{"formula": "Cs2LaRuO6", "sg": "Fm-3m", "xc": "r2SCAN", "average volume per atom [Å³/atom]": 16.3}
{"formula": "triclinic CaGe2O5", "xc": "MS0", "calculated bandgap energy [eV]": 3.27}